First-principles data

Crystal	Space group	System	Theory	Result
Cu	Fm3̄m	silver as a solute on the (100) face, Ag adatom at the step of unreconstructed vicinal (9 1̄ 1), 11.4 Å wide terraces, one Ag every 7.6 Å along the [011] step direction	PBEsol	height above the unrelaxed step edge 0.12 Å; offset from the unrelaxed step edge towards the lower terrace 2.51 Å; shortest Ag-Cu distance 2.57 Å
Ru	P6₃/mmc	atomic hydrogen adsorbed on the (0001) surface, unreconstructed, with the A step (close-packed, with a square microfacet), on the vicinal (01-19) surface with terraces 10.5 Å wide on average, between A and B steps in turn, one H per 8.1 Å of step, with H at the step, in an hcp hollow, bonded to 2 Ru of the step's foot and 1 Ru of the terrace	PBEsol	height above the unrelaxed step edge -1.08 Å; offset from the unrelaxed step edge towards the lower terrace 2.38 Å; shortest H-Ru distance 1.88 Å